Computed values

Ba₄Te₃Se (space group Pmmm) (T/K = 300) was studied in r2SCAN+rVV10, where its frequency below which heat is carried (50%) equals 44 cm-1 and its frequency below which heat is carried (90%) equals 80 cm-1.
Ca₂MnWN₄ (space group Pmn2₁) (T/K = 600) was studied in r²SCAN, where its frequency below which heat is carried (50%) equals 55 cm-1 and its frequency below which heat is carried (90%) equals 155 cm-1.
perovskite YTiO₃ (space group Pnma) (T/K = 300) was studied in r2SCAN+U, where its frequency below which heat is carried (50%) equals 75 cm-1 and its frequency below which heat is carried (90%) equals 286 cm-1.
SrGaAlSe₄ (space group P4/nbm) (T/K = 300) was studied in r2SCAN+rVV10, where its frequency below which heat is carried (50%) equals 44 cm-1 and its frequency below which heat is carried (90%) equals 129 cm-1.
HfZr3O8 (space group P1) (at 300 K) was studied in r²SCAN, where its frequency below which heat is carried (50%) equals 70 cm-1 and its frequency below which heat is carried (90%) equals 271 cm-1.
Within r²SCAN, SrAg₆O₄ (space group Pnna) (T/K = 300) is found to have a frequency below which heat is carried (50%) of 26 cm-1 and a frequency below which heat is carried (90%) of 130 cm-1.
Within r²SCAN, Sr3MgPdO6 (space group R-3c) (at 600 K) is found to have a frequency below which heat is carried (50%) of 73 cm-1 and a frequency below which heat is carried (90%) of 213 cm-1.
rhombohedral BiFeO3 (space group R3c) (at 300 K) was studied in r2SCAN+U, where its frequency below which heat is carried (50%) equals 43 cm-1 and its frequency below which heat is carried (90%) equals 175 cm-1.
ZrAs₂O₇ (space group C2/c) (T/K = 300) was studied in r²SCAN, where its frequency below which heat is carried (50%) equals 56 cm-1 and its frequency below which heat is carried (90%) equals 200 cm-1.
TlHgO (space group C2/m) (T/K = 300) was studied in r2SCAN+rVV10, where its frequency below which heat is carried (50%) equals 31 cm-1 and its frequency below which heat is carried (90%) equals 86 cm-1.
Sr₃LaMnCrO₈ (space group Amm2) (T/K = 600) was studied in r2SCAN+U, where its frequency below which heat is carried (50%) equals 65 cm-1 and its frequency below which heat is carried (90%) equals 319 cm-1.
BaLa2S4 (space group I-42d) (at 600 K) was studied in r2SCAN+rVV10, where its frequency below which heat is carried (50%) equals 40 cm-1 and its frequency below which heat is carried (90%) equals 109 cm-1.
BiAlO₃ (space group R-3) (T/K = 600) was studied in r2SCAN+rVV10, where its frequency below which heat is carried (50%) equals 45 cm-1 and its frequency below which heat is carried (90%) equals 302 cm-1.
Within r2SCAN+rVV10, CrV₂S₆ (space group P2/c) (T/K = 300) is found to have a frequency below which heat is carried (50%) of 44 cm-1 and a frequency below which heat is carried (90%) of 99 cm-1.
Sb2OSe2 (space group C2/m) (at 300 K) was studied in r2SCAN+rVV10, where its frequency below which heat is carried (50%) equals 41 cm-1 and its frequency below which heat is carried (90%) equals 285 cm-1.
Within r²SCAN, Ca3N2 (space group R-3c) (at 600 K) is found to have a frequency below which heat is carried (50%) of 81 cm-1 and a frequency below which heat is carried (90%) of 245 cm-1.
Within r²SCAN, isokite (CaMg(PO₄)F) (T/K = 300) is found to have a frequency below which heat is carried (50%) of 137 cm-1 and a frequency below which heat is carried (90%) of 448 cm-1.
Within r²SCAN, MnInCr₄Se₈ (space group F-43m) (T/K = 600) is found to have a frequency below which heat is carried (50%) of 43 cm-1 and a frequency below which heat is carried (90%) of 104 cm-1.
MnZrSe₃ (space group P2₁/m) (T/K = 300) was studied in r2SCAN+rVV10, where its frequency below which heat is carried (50%) equals 40 cm-1 and its frequency below which heat is carried (90%) equals 127 cm-1.
BaY₂CuO₅ (space group Pnma) (T/K = 300) was studied in r²SCAN, where its frequency below which heat is carried (50%) equals 55 cm-1 and its frequency below which heat is carried (90%) equals 196 cm-1.
Sr₃Al₂MoO₉ (space group P-3m1) (T/K = 300) was studied in r²SCAN, where its frequency below which heat is carried (50%) equals 98 cm-1 and its frequency below which heat is carried (90%) equals 340 cm-1.
Within r²SCAN, Ba₂SrTeO₆ (space group R-3) (T/K = 300) is found to have a frequency below which heat is carried (50%) of 132 cm-1 and a frequency below which heat is carried (90%) of 418 cm-1.
Within r²SCAN, 3R-AgRhO₂ (T/K = 600) is found to have a frequency below which heat is carried (50%) of 142 cm-1 and a frequency below which heat is carried (90%) of 253 cm-1.
Sc₂Te₅O₁₃ (space group P-1) (T/K = 300) was studied in r2SCAN+rVV10, where its frequency below which heat is carried (50%) equals 38 cm-1 and its frequency below which heat is carried (90%) equals 118 cm-1.